1. bilayer of GaSe-type Ga2SSe (Se-Ga-Ga-S from the bottom) on SnS2 in AbC CaaC stacking, sites lettered from the bottom, anions in capitals, strained to a common lattice: DFT (LDA) (remark: not checked against measurements) energy relative to AbC AbbA stacking 65.31 meV per unit cell, d_int (distance between the layers' facing atomic planes) 3.724 angstrom, electrostatic potential offset between vacuum plateaus (top minus bottom) -196.0 mV
2. bilayer of GaSe-type GaInS2 (S-Ga-In-S from the bottom) on ZrS2 midway between AbC AbbA and AbC BccB stacking, sites lettered from the bottom, anions in capitals, strained to a common lattice: DFT (LDA) (remark: not checked against measurements) energy relative to AbC AbbA stacking 27.69 meV per unit cell, d_int (distance between the layers' facing atomic planes) 3.000 angstrom, electrostatic potential offset between vacuum plateaus (top minus bottom) -328.0 mV
3. bilayer of GaSe-type Ga2SSe (Se-Ga-Ga-S from the bottom) on PtSe2 in AbC CaaC stacking, sites lettered from the bottom, anions in capitals, strained to a common lattice: HSE06-D3(BJ) on r2SCAN+rVV10 geometries (remark: not checked against measurements; sensitive to the layer spacing, which this method didn't relax) energy relative to AbC AbbA stacking 127.48 meV per unit cell
4. bilayer of GaSe-type Ga2SeTe (Te-Ga-Ga-Se from the bottom) on SnSe2 in AbC BccB stacking, sites lettered from the bottom, anions in capitals, strained to a common lattice: rev-vdW-DF2 (remark: not checked against measurements; rough, as the gap is nearly or fully closed; sensitive to the choice of valence shells) energy relative to AbC AbbA stacking 8.55 meV per unit cell, d_int (distance between the layers' facing atomic planes) 3.210 angstrom